First-principles data

| Crystal | Space group | Theory | Bulk modulus [GPa] |
|---|---|---|---|
| ordered GaP0.25As0.75 | Amm2, #38 | GFN1-xTB (tight binding) | 60 |
| calcium nickel oxide Ca4NiO6 | R-3c, #167 | DFT (PBEsol) | 122 |
| Rh3Cu2 | R-3m | MACE-MPA-0 (machine-learned potential) | 198 |
| Mn2GeSe4 | I-42m, #121 | MACE-MPA-0 (machine-learned potential) | 22 |